Computed values

- HfSiO4 (P2): PBEsol unit cell dimension a 5.853 Å, cell length b 5.578 Å, cell parameter along the c axis 8.675 Å, mass density 4.845 g cm⁻³, average nearest-neighbor distance ⟨d<sub>NN</sub>⟩ 1.713 Å, ∠(a, c) of the conventional cell 100.9 deg; vs experiment: HfSiO4 (zircon type (hafnon), I41/amd): density 6.95 g/cm³ (synthetic)
- ZrSiC2 (R3m), neutral C vacancy (next to 1 Si), under +3.6% of biaxial strain in the (0001) plane (on the ordered crystal's own axes), 28-atom cell: r2SCAN computed largest energy gap near the Fermi level 0.652 eV, computed electronic gap between occupied and empty levels 0.652 eV
- Zn3SeTe2 (P3m1), (11-20) surface, 4.2 Å film: HSE06@PBE computed minimum direct band gap 3.265 eV
- Al3InSb4 (P-43m), neutral Al-on-In antisite, 32-atom cell, from the pure elements: PBE (remark: doubtful) formation enthalpy -0.1 eV